| crystal | theory | remark | result | expt. |
|---|---|---|---|---|
| Pnma Ca2Sn(001) on F-43m ZnS(100) | r²SCAN+rVV10 with HSE06 band edges | - | VBM of Ca2Sn relative to ZnS 2.51 eV; CBM of Ca2Sn relative to ZnS -0.51 eV | - |
| R-3m RbLaO2(0001) on P-3m1 CaMg2As2(0001) | r²SCAN+rVV10 with HSE06 band edges | - | VBM of RbLaO2 relative to CaMg2As2 0.88 eV; CBM of RbLaO2 relative to CaMg2As2 3.78 eV | - |
| F-43m CdS(110) on F-43m InP(110) | HSE | - | VBM of CdS relative to InP -0.90 eV | the interface of InP with CdS: valence band offset = 0.77 eV (in size, (100) face, crystalline CdS on InP(100), photoemission) |
| Fm-3m PbTe(111) on P63/mmc MoSe2(0001) | r²SCAN+rVV10 with HSE06 band edges | - | VBM of PbTe relative to MoSe2 0.81 eV | - |
| monoclinic alumina(100) grown on orthorhombic zinc chloride (010) | r²SCAN+rVV10 with HSE06 band edges | - | VBM of Al2O3 relative to ZnCl2 -0.28 eV; CBM of Al2O3 relative to ZnCl2 0.79 eV | - |
| tetragonal copper gallium telluride (110) grown on tetragonal lithium cyanamide (101) | r²SCAN+rVV10 with HSE06 band edges | - | VBM of CuGaTe2 relative to Li2CN2 1.23 eV; CBM of CuGaTe2 relative to Li2CN2 -2.49 eV | - |
| cubic copper(I) bromide (110) grown on tetragonal AlInAs2(100) [zincblende (110)], lattice match 3 | HSE | this method missed its lab check | VBM of CuBr relative to AlInAs2 -0.43 eV; CBM of CuBr relative to AlInAs2 0.34 eV | - |
| P63/mmc WS2(0001) on R-3m CaCN2(11-20) | r²SCAN+rVV10 with HSE06 band edges | - | VBM of WS2 relative to CaCN2 -0.13 eV; CBM of WS2 relative to CaCN2 -3.48 eV | - |
| monoclinic scandium niobate (110) grown on cubic zirconia(110) | r²SCAN+rVV10 with HSE06 band edges | - | VBM of ScNbO4 relative to ZrO2 -0.51 eV; CBM of ScNbO4 relative to ZrO2 -0.37 eV | - |
| tetragonal copper indium diselenide (101) grown on chalcopyrite magnesium germanium arsenide (101), lattice match 2 | r²SCAN+rVV10 with dielectric-dependent hybrid r²SCAN band edges | this method missed its lab check | VBM of CuInSe2 relative to MgGeAs2 -0.40 eV; CBM of CuInSe2 relative to MgGeAs2 -1.31 eV | - |
| orthorhombic zinc germanium nitride (010) grown on orthorhombic tin tungstate (010) | r²SCAN+rVV10 with HSE06 band edges | - | VBM of ZnGeN2 relative to SnWO4 -0.52 eV; CBM of ZnGeN2 relative to SnWO4 0.97 eV | - |
| orthorhombic calcium chloride (110) grown on rhombohedral KSmS2(10-14) | r²SCAN+rVV10 with HSE06 band edges | 4f levels left out | VBM of CaCl2 relative to KSmS2 -2.09 eV; CBM of CaCl2 relative to KSmS2 1.86 eV | - |
| R3m GeTe(11-20) on Cmcm Ta3N5(001) | r²SCAN+rVV10 with HSE06 band edges | - | VBM of GeTe relative to Ta3N5 2.18 eV; CBM of GeTe relative to Ta3N5 0.65 eV | - |
| tetragonal Ba2TiSi2O8(110) grown on rhombohedral calcium cyanamide (11-20) | r²SCAN+rVV10 with HSE06 band edges | - | VBM of Ba2TiSi2O8 relative to CaCN2 -2.60 eV; CBM of Ba2TiSi2O8 relative to CaCN2 -1.59 eV | - |
| Fm-3m Li2O(111) on I41/amd NbBO4(100) | r²SCAN+rVV10 with HSE06 band edges | - | VBM of Li2O relative to NbBO4 -0.52 eV; CBM of Li2O relative to NbBO4 1.84 eV | - |
| Fm-3m PbSe(110) on Ia-3 Dy2O3(110) | r²SCAN+rVV10 with HSE06 band edges | 4f levels left out | VBM of PbSe relative to Dy2O3 2.35 eV | - |